First-principles data

We ran PBE (216 sites) on VV⁰ in 3C-SiC with back Sn at (+0.4, −2, −2)% strain and found that its axial ZFS parameter is 1016 MHz, its ZFS parameter E is 51.1 MHz, its ¹³C isotropic hyperfine constant a at the C1 site is 86.6 MHz and its ¹³C anisotropic hyperfine parameter b (C1 site) is 18.4 MHz.